formula	case	method	remark	result
SiMe3(NMe2) adsorbed on 4H-SiC(0001), with one H on each top Si atom	coverage 1.02 per nm², intact	r²SCAN+rVV10	-	slab deformation energy 0.00 eV; adsorbate strain energy (distortion/interaction analysis) 0.00 eV; adsorbate-surface interaction energy E<sub>int</sub> at the adsorbed geometry -0.40 eV; adsorption energy contribution from nonlocal vdW correlation -0.34 eV
PCl3 adsorbed on bare Rh(111)	coverage 1.01 per nm², intact	r²SCAN+rVV10	at best metastable, as a reacted form is lower in r2SCAN+rVV10	slab deformation energy 0.13 eV; adsorbate strain energy (distortion/interaction analysis) 0.07 eV; adsorbate-surface interaction energy E<sub>int</sub> at the adsorbed geometry -2.57 eV; adsorption energy contribution from nonlocal vdW correlation -0.52 eV; change in zero-point energy upon adsorption 0.02 eV; highest harmonic wavenumber of the adsorbate 540 cm⁻¹